DFT results

Within LDA, Cd₆Se₅Te (space group Cm) (-0.8% (100) biaxial strain) is found to have an E(ε) − E(0) of 0.948 meV/atom and a direction-averaged in-plane stress σ_ip (positive for tension) of -0.584 GPa. Within revTPSS, CuAu-ordered GaSb₀.₅As₀.₅ (+2.25% (100) biaxial strain) is found to have a lowest Γ-point phonon frequency excluding acoustic modes (imaginary reported as negative) of 50.26 cm⁻¹. Within PBE+U, FeNiAu₂F₇ (space group Imma) is found to have a magnetic moment per atom of 0.27 Bohr magnetons per atom. Within LDA, Co₃Rh₃ScP₄ (space group Pm) (uniaxially strained by -3.6% along [010]) is found to have a theoretical bandgap energy of 0.00 eV.